{"compound": "Si0.5Ge0.5(100)-(2×1) with the dangling bond of every dimer atom saturated by one Cl", "system": "surface Si atom (bonded to Cl and 2 Ge, and to O of the adsorbate; 2.0 Å below the adsorbate-free surface's top heavy atom) beside reacted RuO4 (split into O2Ru (on Ge and Si), O (on Ge and Si) and O (on Si)), adsorption density 0.82 nm⁻²", "method": "r²SCAN+rVV10", "remark": "one random arrangement of the alloy; other products may be lower", "bond length Si-Cl [Å]": 2.03, "bond length Si-Ge [Å]": 2.37, "bond length Si-O (to the adsorbate) [Å]": 1.62}